At the DFT (PBEsol) level, orthorhombic PbB₂CGe (space group Ima2, no. 46) shows a maximum first-shell Ge–neighbour separation r_max of 2.227 Å.
According to DFT (PBEsol), orthorhombic GeSi₃O₈ (space group Immm, no. 71) (ε_biax = +1.5% in the (001) plane) has a maximum first-shell Ge–neighbour separation r_max of 1.883 Å and a strain perpendicular to the (001) plane of -0.436 %.
At the DFT (PBEsol) level, W3GeSi5 (space group Fmm2) shows a maximum first-shell Ge–neighbour separation r_max of 2.658 Å.
At the DFT (PBEsol) level, Si2GeO6 (space group C222) (+0.75% biaxial strain in the (001) plane) shows a maximum first-shell Ge–neighbour separation r_max of 1.733 Å and a strain perpendicular to the (001) plane of -0.946 %.
At the r2SCAN meta-GGA level, orthorhombic Pt₂Ge₃ (space group Pnma, no. 62) (+0.8% axial strain in the [001] direction) shows a maximum first-shell Ge–neighbour separation r_max of 2.632 Å and a strain averaged over the two transverse directions of -0.308 %.
At the DFT-LDA level, monoclinic AlGeSiO₆ (space group P2, no. 3) (ε_biax = -0.8% in the (001) plane) shows a maximum first-shell Ge–neighbour separation r_max of 1.745 Å and a strain perpendicular to the (001) plane of 1.190 %.
At the DFT-LDA level, monoclinic GeSi₅ (space group C2/m, no. 12) (-3% axial strain in the [010] direction) shows a maximum first-shell Ge–neighbour separation r_max of 2.388 Å and a strain averaged over the two transverse directions of 0.596 %.
According to DFT (PBEsol), monoclinic Sn₅Ge (space group Cm, no. 8) (ε_biax = +3.6% in the (010) plane) has a maximum first-shell Ge–neighbour separation r_max of 2.760 Å and a strain perpendicular to the (010) plane of -3.454 %.
At the r2SCAN meta-GGA level, orthorhombic Ge₇Si (space group Cmm2, no. 35) shows a maximum first-shell Ge–neighbour separation r_max of 2.471 Å.
At the DFT (PBEsol) level, monoclinic PbBa₂GeF₁₂ (space group C2/m, no. 12) (-3% axial strain in the [010] direction) shows a maximum first-shell Ge–neighbour separation r_max of 1.823 Å and a strain averaged over the two transverse directions of 1.180 %.
According to DFT (PBE), monoclinic GeO₂ (space group Cc, no. 9) (ε_biax = +0.75% in the (001) plane) has a maximum first-shell Ge–neighbour separation r_max of 1.775 Å and a strain perpendicular to the (001) plane of -0.287 %.
According to DFT (PBE), monoclinic GeSi₂N₄ (space group Pm, no. 6) (ε_biax = +2% in the (001) plane) has a maximum first-shell Ge–neighbour separation r_max of 1.876 Å and a strain perpendicular to the (001) plane of -1.462 %.